[MS-B86bl] hexagonal Y3Ir2In4 (P-6, #174), Au dopant on an Ir site (Au_Ir) (next to 3 In and 6 Y), with 25% gold: D(E) averaged from about 0.4 eV below to about 0.4 eV above E_F = 0.503 states/eV per atom
[MS-PBEl] Cr6AlP (Pm-3), Cl substituting for P, 1 in 4: D(E) averaged from about 0.4 eV below to about 0.4 eV above E_F = 0.743 states/eV per atom